gas-phase dissociation GeMe(NMe2)⁺ → GeMe⁺ + NMe2
functional: ωB97M-V//ωB97X-D3(BJ)
remark: not checked against measurements
dissociation energy at 0 K: 2.28 eV

dissociation of FeOF₂⁻ into FeF₂⁻ and O in the gas phase
functional: ωB97M-V//ωB97X-D3(BJ)
remark: not checked against measurements; unsure, as CCSD(T) disagrees; the double hybrid and the other functionals disagree
dissociation energy at 0 K: 4.19 eV

gas-phase dissociation TiH(NHMe)3⁺ (rearranged) → TiH(NHMe)2⁺ + NHMe
functional: ωB97M-V//ωB97X-D3(BJ)
remark: not checked against measurements
dissociation energy at 0 K: 3.93 eV

gas-phase dissociation W(CO)5(NCMe)⁻ (in loosely held pieces) → W(CO)4(NCMe)⁻ + CO, NCMe: acetonitrile
functional: ωB97M-V//ωB97X-D3(BJ)
remark: not checked against measurements
dissociation energy at 0 K: 1.58 eV

gas-phase dissociation As(SiH3)3⁺ → As(SiH3)2⁺ (rearranged) + SiH3
functional: ωB97M-V//ωB97X-D3(BJ)
remark: not checked against measurements
dissociation energy at 0 K: 2.69 eV

Si(NH₂)₂⁺ + Cl dissociation pathway of isolated SiCl(NH₂)₂⁺
functional: ωB97M-V//ωB97X-D3(BJ)
remark: not checked against measurements
dissociation energy at 0 K: 4.86 eV

gas-phase dissociation Ta(NtBu)(NMe2)2⁺ → Ta(NtBu)(NMe2)⁺ + NMe2
functional: ωB97M-V//ωB97X-D3(BJ)
remark: not checked against measurements
dissociation energy at 0 K: 4.10 eV

gas-phase dissociation GaMe3(OH2)⁺ → GaMe2(OH2)⁺ + CH3
functional: ωB97M-V//ωB97X-D3(BJ)
remark: not checked against measurements
dissociation energy at 0 K: 0.43 eV